Calculated properties

* electron-impact ion-pair formation from gas-phase MoF5(NiPr2) yielding MoF5⁻ and rearranged NiPr2⁺: PBE0-D3(BJ)//ωB97X-D3(BJ) (remark: not checked against measurements) minimum energy thermochemically required for the reaction at 0 K 3.36 eV
* the gas-phase dissociative ionization e⁻ + SbH2(NiPr2) → SbH2 + NiPr2⁺ (rearranged) + 2 e⁻: CCSD(T)//ωB97X-D3(BJ) (remark: not checked against measurements) minimum energy thermochemically required for the reaction at 0 K 6.67 eV
* the gas-phase dissociative electron attachment e⁻ + CrO2(OiPr)2 → CrO2(OiPr)⁻ + OiPr: ωB97M-V//ωB97X-D3(BJ) (remark: not checked against measurements; the double hybrid and the other functionals disagree) minimum energy thermochemically required for the reaction at 0 K 0.20 eV
* gas-phase ion-pair formation e⁻ + CoEt(CO)4 → Co(CO)4⁻ + C2H5⁺ + e⁻: r²SCAN-D4//ωB97X-D3(BJ) (remark: not checked against measurements; the double hybrid and the other functionals disagree) minimum energy thermochemically required for the reaction at 0 K 6.79 eV
* gas-phase dissociative electron attachment e⁻ + Se(NH2)(OtBu) → Se(NH2)⁻ + OtBu: PBE0-D3(BJ)//ωB97X-D3(BJ) (remark: not checked against measurements) minimum energy thermochemically required for the reaction at 0 K 0.90 eV
* gas-phase dissociative ionization e⁻ + BMe2(CH2SiMe3) → BMe(CH2SiMe3)⁺ + CH3 + 2 e⁻: r²SCAN-D4//ωB97X-D3(BJ) (remark: not checked against measurements) minimum energy thermochemically required for the reaction at 0 K 9.57 eV
* gas-phase dissociative electron ionization TeH(hmds) + e⁻ → TeH⁺ + hmds + 2 e⁻, hmds: bis(trimethylsilyl)amido: B2GP-PLYP-D3(BJ)//ωB97X-D3(BJ) (remark: not checked against measurements) minimum energy thermochemically required for the reaction at 0 K 11.39 eV
* gas-phase dissociative ionization e⁻ + RhCp(vtms) → RhCp⁺ + SiMe3(vinyl) + 2 e⁻, vtms: vinyltrimethylsilane: PBE0-D3(BJ)//ωB97X-D3(BJ) (remark: not checked against measurements) minimum energy thermochemically required for the reaction at 0 K 8.84 eV
* gas-phase electron-impact dissociative ionization SeCl(NiPr2) + e⁻ → NiPr2⁺ (rearranged) + SeCl + 2e⁻: r²SCAN-D4//ωB97X-D3(BJ) (remark: not checked against measurements) minimum energy thermochemically required for the reaction at 0 K 6.92 eV
* gas-phase dissociative ionization e⁻ + B(NMe2)2 → B(NMe2) + NMe2⁺ (rearranged) + 2 e⁻: r²SCAN-D4//ωB97X-D3(BJ) (remark: not checked against measurements) minimum energy thermochemically required for the reaction at 0 K 9.42 eV
* gas-phase dissociative ionization e⁻ + AsMe2(SiMe3) → AsMe(SiMe3)⁺ (rearranged) + CH3 + 2 e⁻: PBE0-D3(BJ)//ωB97X-D3(BJ) (remark: not checked against measurements) minimum energy thermochemically required for the reaction at 0 K 9.78 eV
* gas-phase dissociative electron attachment e⁻ + SnH3(hmds) → SnH2(hmds)⁻ + H, hmds: bis(trimethylsilyl)amido: B2GP-PLYP-D3(BJ)//ωB97X-D3(BJ) (remark: not checked against measurements) minimum energy thermochemically required for the reaction at 0 K 0.76 eV
* gas-phase dissociative electron attachment e⁻ + YEt2(NH2) → YEt(NH2)⁻ + C2H5: B2GP-PLYP-D3(BJ)//ωB97X-D3(BJ) (remark: not checked against measurements) minimum energy thermochemically required for the reaction at 0 K 1.85 eV
* the gas-phase ion-pair formation e⁻ + BMe2(dmae) → BMe(dmae)⁺ + CH3⁻ + e⁻, dmae: 2-dimethylaminoethoxo: PBE0-D3(BJ)//ωB97X-D3(BJ) (remark: not checked against measurements) minimum energy thermochemically required for the reaction at 0 K 7.80 eV
* gas-phase dissociative ionization e⁻ + MgCp(SiMe3) → Mg(SiMe3)⁺ + Cp + 2 e⁻: r²SCAN-D4//ωB97X-D3(BJ) (remark: not checked against measurements) minimum energy thermochemically required for the reaction at 0 K 9.34 eV
* gas-phase dissociative ionization e⁻ + MnCp(CO)(PH3) → MnCp(PH3)⁺ + CO + 2 e⁻: ωB97M-V//ωB97X-D3(BJ) (remark: not checked against measurements; a ground state's spin is unsure) minimum energy thermochemically required for the reaction at 0 K 6.11 eV